Calculated properties

When dangling bond on a silicon atom with two Si and one O nearest neighbors, in the vicinity of the SiO2/Si(001) interface (1.2 Å into the Si from interface 1, total charge 0, reaction: Si-H + HCl → Si-Cl + H2) is calculated with RPBE (remark: one path at one site in one model; the reactants have a lower arrangement; not checked against measurements), the forward barrier is 0.69 eV and the reaction energy (final less initial state) is -1.62 eV.